DFT results

rhodium interstitial in amorphous Ti35Al15N50 (largest interstitial voids as initial sites, relaxed, arithmetic mean over sites) was studied in PBEsol on r2SCAN geometries (remark: the same calculation in r2SCAN missed its lab check; a learned potential made the glass; single hops understate the barrier to diffusion), where its barrier of the easiest single hop equals 1.09 eV and its solution energy at the easiest hop's saddle (against bulk Rh) equals 1.76 eV.

An N atom (bonded to 3 C; one of 2 alike) of intact adsorbed 1,3-dimethylimidazol-2-ylidene on bare Cu(111) (coverage 1.14 per nm²) was studied in r2SCAN on r2SCAN+rVV10 geometries, where its Bader charge of N (ground state) equals -1.33 e.

The band of the symmetric Si-O stretch of OH bonded to Si (mixed with the Si-O stretch of OH bonded to Si; motion of the slab's own bonds; one mode per cell) on SiO2 (amorphous, surface OH: 4.1 nm⁻²) (cell area 1.5 nm²) was studied in r2SCAN+rVV10 (remark: one small patch, and a learned potential made the glass), where its mean length of the stretching bonds equals 1.621 Å, its Cartesian force constant between the bond's two atoms (along the bond) equals 27.3 eV/Å² and its share of the named motion in the band equals 48 %.

Within ωB97M-V/SMD//B3LYP-D4 with 12 explicit outer waters, the reaction [Mn(H2O)6]²⁺ + C3H3N2⁻ ⇌ [Mn(C3H4N2)(OH)(H2O)4]⁺ + H2O in aqueous solution (ligand, in any protonation state: pyrazole) (remark: this method missed its lab check; the method's mean absolute error on like measurements is 1.8 log units) is found to have a log10 of the binding constant at 25 °C of 7.6 and a standard Gibbs energy of reaction at 25 °C of -43.1 kJ/mol.

Within r2SCAN+rVV10, the reaction N-H* + Hf(MeCp)2Me2 → N-Hf(MeCp)2Me* + CH4 (Hf(MeCp)2Me2 = dimethylbis(methylcyclopentadienyl)hafnium) at a full inhibitor layer of acetic acid (bound by AcOH + NH2* → C2H3O2* + NH3; 4.3 per nm²), less one molecule per cell, on amorphous Si3N4 surface with 4.3 NH2 nm⁻² and 4.3 NH nm⁻² (1.16 nm² supercell) (remark: not checked against measurements; its edge-sharing tetrahedra may be unusually reactive; one patch of a glass that a learned potential made; the slab has a lower form) is found to have a transition-state energy (relative to the separated reactants) of 0.92 eV, a shift of the transition-state energy by the inhibitor (inhibited less uninhibited surface, each at its best site) of 0.81 eV, a reaction energy (from the separated reactants to the adsorbed products) of -0.80 eV and a reaction energy (from the separated reactants to the separated products) of -0.59 eV.

Within r2SCAN+rVV10, the reaction O-H* + MoO2Cl2 → O-MoOCl2(OH)* on amorphous TiO2 with 4.1 OH per 100 Å² of surface (1.46 nm² supercell) (remark: this method missed its lab check on barriers; a lower path may exist; one patch of a glass that a learned potential made) is found to have an activation barrier (from the adsorbed state) of 1.38 eV and a transition-state energy (relative to the separated reactants) of -0.01 eV.

TaH2 (Fm-3m) (after r2SCAN structural relaxation) was studied in r2SCAN + spin-orbit coupling, where its ballistic conductance per area (across the (001) plane) equals 1.02 ×10¹⁵ S/m², its ballistic conductance per area (across the (110) plane) equals 0.985 ×10¹⁵ S/m² and its ballistic conductance per area (across the (111) plane) equals 0.994 ×10¹⁵ S/m².

A Mg dopant on an Al site (MgAl) in w-AlN (charge -1, atom: Al with 4 N at 1.84 to 1.91 Å, 3.1 Å from the defect) was studied in r2SCAN ΔSCF (remark: such values missed their lab check, which had only other elements), where its core-level Al 2p binding-energy shift (relative to the perfect crystal) equals -0.64 eV, its initial-state part of the Al 2p shift (relative to the perfect crystal) equals -0.63 eV and its final-state (screening) part of the Al 2p shift (relative to the perfect crystal) equals -0.01 eV.

Within HSE, a Ge dangling bond (backed by three O) near the interface of nitrided GeO2 on Ge(001) (5.1 Å into the amorphous GeO2 from interface 1, total charge 0, reaction: Ge• + H2 → Ge-H + H) (remark: one path at one site in one model; the end was held apart, and is no minimum; not checked against measurements) is found to have a reaction energy (final less initial state) of 0.94 eV.

Within r2SCAN+rVV10//rev-vdW-DF2, CH/Ru(0001) with 9.8 CH nm⁻² preadsorbed (surface cell area 1.02 nm²) (remark: the same calculation in rev-vdW-DF2 missed its lab check on clean surfaces) is found to have a formation energy (against CH4(g) and H2(g)) of 0.89 eV and a change in adsorption energy from the clean surface (positive if weaker) of 0.44 eV.

the reaction MoH2(EtCp)2* → MoH2(cyclo[C(CHCH3)CHCHCHCH])(EtCp)* + H* on Mo(110) was studied in rev-vdW-DF2 (remark: it probably has a faster way to split), where its C-H distance in the transition state (breaking bond) equals 1.46 Å, its magnitude of the transition state's imaginary frequency (rigid slab) equals 906 cm-1, its net Bader charge on the adsorbate in the transition state equals -1.58 e and its zero-point correction to the forward barrier equals -0.14 eV.

PF2* → PF* + F* on Al/Ni-terminated NiAl(110) was studied in harmonic transition-state theory on RPBE//rev-vdW-DF2, where its log10 of the forward rate constant in s⁻¹ (200 °C) equals 10.8, its log10 of the forward rate constant in s⁻¹ (300 °C) equals 11.0, its log10 of the forward rate constant in s⁻¹ (400 °C) equals 11.2 and its log10 of the backward rate constant in s⁻¹ (300 °C, per site at unit coverages) equals 4.3.

Within HSE, H at an interstitial site in amorphous InGaZnO4 formed by cooling at 3 K/ps (168-atom supercell, sample 2, E_F at the CBM, referenced to ½H2) (remark: a learned potential made the glass; the activation energy is too high, to judge by measurements) is found to have a lowest formation energy plus long-range migration barrier (charge +1) of 0.48 eV.

Within PBEsol ΔSCF on r2SCAN+rVV10 geometries, a surface Si atom (bonded to N and 2 Si, and to O of the adsorbate; 1.5 Å below the adsorbate-free surface's top heavy atom) beside reacted acetic acid (inserted into a surface Si-Si bond) on Si(100)-(2×1) with every dimer capped by one NH2 and one H, the NH2 groups aligned on one side of the row (adsorbed at an areal density of 0.85/nm²) (remark: other products may be lower) is found to have a core-level Si 2p3/2 binding energy (from the vacuum level of the adsorbate-free surface, calibrated to one measured line) of 104.64 eV and a core-level Si 2p3/2 binding-energy shift (relative to the substrate's own line) of 1.25 eV.

Within transition-state theory on HSE06-D3(BJ)//r2SCAN+rVV10 with a ωB97M-V cluster correction, the etch step (*Ge)2(*GeH)GeH + HF(g) + H2O(g) → (*Ge)2(*GeH)GeF + H2(g) + H2O(g) (HF replacing H, with H2O as the proton's relay) on Ge(100)-(2×1):H with one H per dimer atom (1.28 nm² surface cell) (remark: r2SCAN+rVV10 missed its lab check on barriers) is found to have a log10 of the rate constant of crossing the barrier in s⁻¹ (from the adsorbed state, 25 °C) of -16.0, a log10 of the rate constant of crossing the barrier in s⁻¹ (from the adsorbed state, 250 °C) of -3.9 and a log10 of the rate constant of crossing the barrier in s⁻¹ (from the adsorbed state, 600 °C) of 2.5.

A Ga atom (bonded to 4 O; 3.26 Å from the defect) at interstitial H (charge -1; as H on metal; nearest metals In at 1.9 Å, In at 1.9 Å, Ga at 2.7 Å, Ga at 2.8 Å and Ga at 3.3 Å) in indium gallium oxide (amorphous, 1 In per 2 Ga) was studied in r²SCAN (remark: not checked against measurements; a learned potential made the glass; usually not the lowest form at this charge; without the cell's charged background, about 0.2 eV higher per unit of positive charge; with the core hole its sign may differ), where its initial-state Ga 1s binding-energy shift (relative to its element's mean in the defect-free film) equals 0.27 eV and its initial-state Ga 1s binding-energy shift (relative to the same atom without the defect) equals -0.10 eV.

An ordered monolayer of the phosphonic acid C12H27O3P (R-PO(OH)2 → RPO3H* + ½ H2, R = dodecyl) on clean TiN(100) surface (4.48 molecules/nm², 2 per cell) was studied in r2SCAN+rVV10 on rev-vdW-DF2 geometries (remark: not checked against measurements), where its reaction energy per molecule (from the uncoated surface and the gas, negative if favourable) equals -4.38 eV and its work function of the uncoated surface equals 2.78 eV.

Within transition-state theory with Eckart tunneling on PBE0-D3(BJ)//ωB97X-D3(BJ), the gas-phase reaction HCl + cyclo[NHSiH2NHSiH2] → NH2SiH2NHSiH2Cl (second reactant: a molecular model of a silazane ring of two Si; surface modeled: silicon nitride) (remark: not checked against measurements; a structure keeps a stray imaginary mode) is found to have a log10 of the rate constant in cm³ molecule⁻¹ s⁻¹ (100 °C, high-pressure limit) of -15.7, a log10 of the rate constant in cm³ molecule⁻¹ s⁻¹ (200 °C, high-pressure limit) of -15.2, a log10 of the rate constant in cm³ molecule⁻¹ s⁻¹ (300 °C, high-pressure limit) of -14.9 and a log10 of the rate constant in cm³ molecule⁻¹ s⁻¹ (400 °C, high-pressure limit) of -14.6.

Within LAK on r2SCAN geometries, a Zn atom (bonded to 5 O at 1.98 to 2.20 Å) in amorphous In-Zn oxide (In:Zn = 1:2) (defect-free, quenched sample 2) (remark: such values missed their lab check; a learned potential made the glass; the sign means little, as η is near 1) is found to have a quadrupole coupling C_Q of ⁶⁷Zn of 14.0 MHz.

Within RPBE ΔSCF on r2SCAN+rVV10 geometries, a C atom (bonded to H, 2 C and Ru, and to Ti of the surface; C-C 1.44 Å, C-Ru 2.22 Å, C-surface Ti 2.52 Å) of intact adsorbed RuCp2 on TiSi2(001) (Strukturbericht C54, clean surface) (adsorbed at an areal density of 0.64/nm²) (remark: its lab check passed, but had no case like this; the thin slab distorts; the surface is metastable, as it has a lower form; partly dissociated, with a bond stretched by over 18%) is found to have a core-level C 1s binding energy (from the Fermi level, calibrated to one measured line) of 285.12 eV.

A Ru dopant on a N site (RuN) in Ta4N3 (I4/mmm) (ordered alloy, ground-state site among the inequivalent ones) was studied in r²SCAN (remark: not checked against measurements), where its solution energy (against bulk Ru and N2) equals 7.81 eV.

a hydroxylated β-Ga2O3(010) slab with initial terminal and bridging OH densities of 5.8 and 5.8 nm⁻², respectively, and Br in place of 2.9 OH per nm² (1.37 nm² surface cell) was studied in r2SCAN+rVV10, where its mean Bader charge (added Br bonded to 1 Ga) equals -0.57 e and its mean Br-Ga bond length (added Br bonded to 1 Ga) equals 2.377 Å.

Within PBEsol on HSE06 geometries, C in an interstitial position (C_i) in monoclinic ZrO2 (charge +3, spin 1/2, about C1 symmetry, nucleus: Zr with 7 O at 2.03 to 2.25 Å and 1 C at 2.65 Å, 2.65 Å from the atom with the most spin) (remark: this charge is never the stable one) is found to have a net spin on the atom (in its Voronoi cell) of 0.013 electrons.

polar Pca2₁ HfO2 containing Sr on 3.12% of cation sites together with compensating O-site vacancies on 1.56% of O sites ((111)-oriented film, ε = +1% (biaxial), one Hf31SrO63 special quasirandom structure, monodomain, x1 along the long cell axis, x3 along P referenced to fluorite) was studied in GGA-PBEsol (remark: not checked against measurements), where its piezoelectric constant d33,f of a clamped film (along its normal) equals -1.73 pm/V.

CaNi2Si (P63/mmc) (r2SCAN structure) was studied in r2SCAN + Boltzmann transport with a constant mean free path (remark: this method missed its lab check; the bands' parts of the mean Hall coefficient nearly cancel, so unequal scattering could change even its sign; so anisotropic that a polycrystal's value can lie far from the mean), where its apparent carrier density from the size of the mean Hall coefficient at 295 K equals 8.48 ×10²² cm⁻³ and its Hall mobility at 295 K per nm of mean free path equals 0.738 cm²/(V s).

Within r2SCAN+rVV10, the 180° domain boundary on (11-20) in wurtzite GaN ((11-20) armchair IDB, ε_xx = ε_yy = +3% with z ∥ c) (remark: not checked against measurements) is found to have a wall energy of 329.1 mJ/m², a barrier for the whole wall to move one step of 256.4 mJ/m², a field that removes the barrier for the whole wall to move at 0 K of 22 MV/cm and a change in polarization across the wall of 246.8 μC/cm².

Within TASK, YMgCu4 (F-43m) (remark: not checked against measurements) is found to have a product ρλ of resistivity and mean free path (constant mean free path) of 13.6 ×10⁻¹⁶ Ω m².

Within PBEsol on r2SCAN+rVV10 geometries, a vacuum-separated Hf0.5Zr0.5O2 (100) slab containing 4 cation planes and constructed from the non-centrosymmetric orthorhombic structure (space group Pca2_1) (P ∥ c, alternating Hf/Zr planes, unpassivated) (remark: not checked against measurements; it may have no barrier to the lower form; only metastable) is found to have a surface energy (mean of both faces) of 1.51 J/m², an energy relative to the bulk monoclinic (P21/c) phase of 655.1 meV per cation and a vacuum level at the polarization's positive face minus that at its negative face of -0.05 eV.

An O atom (bonded to 1 Ti at 1.81 Å and 1 Hf at 1.97 Å with an angle of 122°; 2.5 Å from the defect's centre; 1.9 Å into the monoclinic HfO2(010) from the electrode's outer plane) at interstitial F (2.6 Å into the monoclinic HfO2(010) from the electrode's outer plane) in a stack of m-phase HfO2(010) film between TiN(001) contacts with 3.7 added oxygen atoms per square nanometer was studied in r2SCAN ΔSCF (remark: atoms' shifts narrowly missed their lab check; one small model of the interface; includes a wider rearrangement of the stack; the oxide's binding energies are probably too high), where its core-level O 1s binding energy (from the Fermi level, calibrated to one measured line) equals 529.83 eV.

An unsupported (001) film with a thickness of 0.59 nm, made of NbAs (I4_1md) (4-atomic-layer slab, asymmetric termination, ordered O adsorption on the Nb-terminated top side at a coverage of 8.3 × 10¹⁴ atoms/cm²) was studied in r²SCAN, where its relaxed interlayer spacing (layers 1 and 2 from the top) equals 1.236 Å, its relaxed interlayer spacing (layers 2 and 3 from the top) equals 1.912 Å and its relaxed interlayer spacing (layers 3 and 4 from the top) equals 1.044 Å.

the reaction CCCC* → 2 C2* on Ni-terminated δ-Ni2Si(100) (axes b < a < c) was studied in optB88-vdW//rev-vdW-DF2 (remark: the same calculation in rev-vdW-DF2 missed its lab check), where its activation barrier from the adsorbed reactant equals 1.11 eV.

An In atom (bonded to 6 O at 2.19 to 2.42 Å) in amorphous In-Ga-Zn oxide (In:Ga:Zn = 5:1:6) (defect-free, quenched sample 3) was studied in r2SCAN with semicore states (remark: such values missed their lab check, which had only other elements; a learned potential made the glass), where its quadrupole coupling C_Q of ¹¹⁵In equals 124 MHz.